DFT results

Crystal, Space group, System, Method, Remark, Highest zone-center phonon [cm-1]
MnFeCoPt, I-4m2, -, PBEsol, not the ground state; without LO-TO splitting, 268
Sc4Sb2PSe, P4/mmm, -, PBEsol, without LO-TO splitting, 283
Pd₂La₃, I4/mmm, -, HSE06, doubtful: it relaxed to a cell whose proportions differ from the given one's by over 8%; without LO-TO splitting, 111
Sn₂InCu₄Sb, Pmm2, -, PBEsol, without LO-TO splitting, 201
TiZr2C2, Immm, -, SevenNet-0 (machine-learned potential), without LO-TO splitting, 614
Nb6FeRh, Pm-3, -, PET-OMat-S (machine-learned potential), without LO-TO splitting, 294
MnEr₂BaO₅, Immm, -, PET-OMat-S (machine-learned potential), without LO-TO splitting, 780
C₂H₂N₆O₄, P2₁/c, pressurized to 4.5 GPa, r2SCAN+D3(BJ), without LO-TO splitting, 3220
Sn₂CuNi₈Bi, P3m1, -, PET-OMat-S (machine-learned potential), without LO-TO splitting, 221
Au₆Si, R3̄m, -, SevenNet-l3i5 (machine-learned potential), without LO-TO splitting, 128
C5H5ClIAs, P21/m, at 3 GPa, r2SCAN+D3(BJ), without LO-TO splitting, 3213
AlScLu₂O₆, C2/m, -, r2SCAN, without LO-TO splitting, 738
PtLuLiGe, F4̄3m, -, MACE-MPA-0 (machine-learned potential), without LO-TO splitting, 403
C₂H₁₄F₄O₅SeZr, P1̄, -, SevenNet-0+D3(BJ) (machine-learned potential), without LO-TO splitting, 3490
Nb10Ga7, P-31m, -, PBEsol, without LO-TO splitting, 305
Ge2SSe, -, sheet, LDA, without LO-TO splitting, 308
HgSnPb₃Se₅, R3m, -, PET-OMat-S (machine-learned potential), without LO-TO splitting, 145
Cd₂SiGeP₃Bi, P1, -, PET-MAD-S 1.6+D3(BJ) (machine-learned potential), without LO-TO splitting, 446
C₇H₃IN₄, P2₁, pressurized to 4.5 GPa, rVV10, without LO-TO splitting, 3170
SnNi₅Mg, P4/mmm, -, rVV10, without LO-TO splitting, 346
MgSmPd4In2, R-3m, -, MACE-MPA-0 (machine-learned potential), without LO-TO splitting, 244
MoFe, Pm3̄m, -, r2SCAN, without LO-TO splitting, 200
CuCr₃, P6₃/mmc, -, PET-OMat-S (machine-learned potential), without LO-TO splitting, 298
TiSrBaSe₄, P2₁/m, -, SevenNet-0 (machine-learned potential), without LO-TO splitting, 338